We ran ωB97M-V without VV10//ωB97X-D3(BJ) on gaseous SnMe(OMe) (name: methoxo(methyl)tin) and found that its dipole moment μ is 1.25 D. We ran transition-state theory on HSE06-D3(BJ)//r²SCAN+rVV10 on the reaction [C5H7O2]* + MoO2Cl2 → Cl* + [C5H7O2]MoO2Cl* at a full inhibitor layer of acetylacetone (enol) (bound by Hacac + OH* → C5H7O2* + H2O; 2.0 per nm²), less one molecule per cell, on amorphous TiO$_2$ with 4.1 OH/nm² (1.46 nm² supercell, gas pressure 10 Pa) (remark: not checked against measurements; one patch of a glass that a learned potential made; the product can fall back, so it assumes a further step that takes 1 s; with estimated vibrations) and found that its log₁₀ of the net reaction rate per surface site (s⁻¹) at 250 °C, side reactions ignored is -2.8, its log₁₀ of the net reaction rate per surface site (s⁻¹) at 400 °C, side reactions ignored is -5.1 and its log₁₀ of the net reaction rate per surface site (s⁻¹) at 550 °C, side reactions ignored is -6.6. When the reaction CH3F* → CH3* + F* on Ni-terminated δ-Ni2Si(100) (axes b < a < c) is calculated with RPBE//rev-vdW-DF2, the activation barrier relative to the adsorbed reactant is 1.32 eV and the transition-state energy relative to the gas-phase reactant is 1.31 eV. We ran optB88-vdW//r²SCAN+rVV10 on the reaction O-H* + MoO2Br2 → O-MoOBr2(OH)* on β-Si3N4(0001) with 6.0 OH and 6.0 NH per nm² (1.50 nm² cell) (remark: not checked against measurements; the slab has a lower form) and found that its final-state energy with products adsorbed, relative to reactants at infinite separation is -0.56 eV. When gaseous SeF4 (name: selenium tetrafluoride) is calculated with ωB97M-V//ωB97X-D3(BJ), the contribution of selenium 4p atomic orbitals to the molecular orbital holding the excess electron in the relaxed anion is 56 %, the contribution of fluorine 2p atomic orbitals to the molecular orbital holding the excess electron in the relaxed anion is 38 % and the RMS radius of the excess-electron orbital in the relaxed anion is 1.6 Å. We ran PBEsol (partly with r²SCAN force constants) + T-matrix and Boltzmann transport on a tin substitutional on carbon in 4H-silicon carbide (4H polytype, C(h) site, q = +2, no phonon-carrier scattering, defect concentration 1×10²⁰ cm⁻³) (remark: the same calculation in r2SCAN missed its lab check on dopants that give free carriers; the defect's scattering is probably a little low; rough, as its electronic state depends on the k-points; the force constants are rough; sensitive to a small gap between the defect's levels) and found that its κ$_{lat}$ perpendicular to c at 300 K is 96.8 W/m·K and its lattice thermal conductivity along the c axis at 300 K is 96.7 W/m·K. We ran r²SCAN+rVV10 on perovskite SrTiO$_3$:Ca (4 Ca_Sr per 8 f.u.) (one quasi-random cell, (001) film clamped to the lattice of SrMoO3, space group Pm) (remark: not checked against measurements; for one orientation of the dopants) and found that its relative contribution of O orbitals to the VB edge is 0.98, its fraction of Ti character at the bottom of the conduction band is 0.90 and its fraction of O character at the bottom of the conduction band is 0.07. When the etch step (*Si)(*SiH)SiCl2 + HCl(g) → (*SiH)SiCl3 + *SiH (HCl breaking the Si-Si back bond; once the site has reacted with 1 HCl) on H-terminated Si(110) (one H per surface Si atom) (in-plane cell area of 1.25 nm²) is calculated with HSE06-D3(BJ)//r²SCAN+rVV10 with a CCSD(T) cluster correction (remark: not checked against measurements), the binding energy of the reactant to the surface (negative if bound) is -0.22 eV and the product energy relative to the separated reactants is -1.94 eV.